First-principles data

Compound, System, Theory, Remark, Result
tetragonal WSi2(112) slab with Si termination and a CH3C adsorbate layer, 1.24 nm² cell, RPBE//rev-vdW-DF2, "not checked against measurements; the surface itself rearranges; a forced packing, past saturation", "ΔEf per adsorbate at 9.6 nm^-2 vs. CH4(g) and H2(g), mean 3.21 eV"
Mo(111) with an adlayer of Br atoms, 1.2 nm² cell, RPBE//rev-vdW-DF2, -, "mean reaction energy per adsorbate for forming the adlayer from Br2(g), at 0.8 nm⁻² -2.43 eV; mean reaction energy per adsorbate for forming the adlayer from Br2(g), at 5.0 nm⁻² -2.50 eV; mean reaction energy per adsorbate for forming the adlayer from Br2(g), at 5.8 nm⁻² -2.49 eV; mean reaction energy per adsorbate for forming the adlayer from Br2(g), at 6.7 nm⁻² -2.36 eV; mean reaction energy per adsorbate for forming the adlayer from Br2(g), at 7.5 nm⁻² -2.18 eV; mean reaction energy per adsorbate for forming the adlayer from Br2(g), at 9.2 nm⁻² -1.76 eV"
"atomic P overlayer on Si-terminated RhSi(011) in the MnP structure, with axes b < a < c", 1.58 nm² cell, optB88-vdW//rev-vdW-DF2, not checked against measurements, "ΔEf per adsorbate at 0.6 nm^-2 vs. PH3(g) and H2(g), mean -0.79 eV; ΔEf per adsorbate at 2.5 nm^-2 vs. PH3(g) and H2(g), mean -0.82 eV; ΔEf per adsorbate at 7.6 nm^-2 vs. PH3(g) and H2(g), mean -0.69 eV; ΔEf per adsorbate at 10.1 nm^-2 vs. PH3(g) and H2(g), mean -0.68 eV; ΔEf per adsorbate at 12.6 nm^-2 vs. PH3(g) and H2(g), mean -0.62 eV; ΔEf per adsorbate at 13.9 nm^-2 vs. PH3(g) and H2(g), mean -0.57 eV"
NH* on W(110), 1.14 nm² cell, rev-vdW-DF2, -, "ΔEf per adsorbate at 12.3 nm^-2 vs. NH3(g) and H2(g), mean -1.37 eV; ΔEf per adsorbate at 14.1 nm^-2 vs. NH3(g) and H2(g), mean -1.30 eV"
an adlayer of hfac on Cu(111), "1.41 nm² cell, hfac: hexafluoroacetylacetonate", optB88-vdW//rev-vdW-DF2, not checked against measurements, "adlayer formation energy per adsorbate at 0.7 nm⁻², from H2O(g), CH4(g), HF(g) and H2(g) 8.95 eV; adlayer formation energy per adsorbate at 2.1 nm⁻², from H2O(g), CH4(g), HF(g) and H2(g) 8.66 eV; adlayer formation energy per adsorbate at 2.8 nm⁻², from H2O(g), CH4(g), HF(g) and H2(g) 8.70 eV; adlayer formation energy per adsorbate at 3.5 nm⁻², from H2O(g), CH4(g), HF(g) and H2(g) 9.07 eV"
Ni-terminated (100) surface of δ-phase Ni2Si with adsorbed H atoms (lattice axes b < a < c), 1.05 nm² cell, optB88-vdW//rev-vdW-DF2, not checked against measurements, "mean reaction energy per adsorbate for forming the adlayer from H2(g), at 1.0 nm⁻² -0.22 eV; mean reaction energy per adsorbate for forming the adlayer from H2(g), at 3.8 nm⁻² -0.25 eV; mean reaction energy per adsorbate for forming the adlayer from H2(g), at 7.6 nm⁻² -0.20 eV; mean reaction energy per adsorbate for forming the adlayer from H2(g), at 11.5 nm⁻² -0.17 eV; mean reaction energy per adsorbate for forming the adlayer from H2(g), at 13.4 nm⁻² -0.13 eV"
adlayer of Cp on Mo/N-terminated β-Mo2N(001), 1.08 nm² cell, r2SCAN+rVV10//rev-vdW-DF2, not checked against measurements, "ΔEf per adsorbate at 0.9 nm^-2 vs. CH4(g) and H2(g), mean 4.44 eV; ΔEf per adsorbate at 1.9 nm^-2 vs. CH4(g) and H2(g), mean 4.41 eV; ΔEf per adsorbate at 2.8 nm^-2 vs. CH4(g) and H2(g), mean 4.66 eV; ΔEf per adsorbate at 3.7 nm^-2 vs. CH4(g) and H2(g), mean 4.86 eV; ΔEf per adsorbate at 4.6 nm^-2 vs. CH4(g) and H2(g), mean 5.45 eV"
an adlayer of TiCp on Si-terminated C49-TiSi2(021) (axes a < c < b), 1.9 nm² cell, optB88-vdW//rev-vdW-DF2, not checked against measurements, "E_f per adsorbate at 3.7 nm⁻² (average, referenced to Ti(s), CH4(g) and H2(g)) 3.50 eV; E_f per adsorbate at 4.2 nm⁻² (average, referenced to Ti(s), CH4(g) and H2(g)) 3.72 eV"